First-principles data

TiVIn [I4mm] was studied in AM05 (remark: doubtful: it includes the strain energy of another functional's geometry), where its mixing enthalpy with respect to I4/mmm V2In and I4/mmm Ti2In equals 70.47 meV atom⁻¹.